Calculated properties

Q: What does DD-RSH-CAM give for a Bi_Se center in antimonselite (antimony selenide) (4c site, 3-fold coordinated by antimony, average site–Sb distance 2.87 Å)?
A: The d_min(Bi–Se), q = +1 is 2.74 Å, the Bi displacement from the ideal lattice site, charge state +1 is 0.73 Å, the d_min(Bi–Sb), q = -1 is 2.92 Å and the Bi displacement from the ideal lattice site, charge state -1 is 0.23 Å.